Calculated properties

r2SCAN gives CaRb2F4 [I4/mmm] a nearest neighbours (Ca–F) of 2.21 Å and a nearest neighbours (Rb–F) of 2.72 Å.